BaMg2Ge2 in I4/mmm
functional: r²SCAN
remark: doubtful
resistivity from phonons at 300 K (in the basal plane): 68.72 μΩ cm
resistivity from phonons at 300 K (along c): 61.26 μΩ cm
electron-phonon coupling constant λ: 0.230
electrons' mean free path at 300 K: 10.58 nm

Al$_3$BN$_4$ in P$\bar{4}$3m, no. 215
functional: r²SCAN+D4
remark: without LO-TO splitting
highest zone-center phonon frequency: 791 cm-1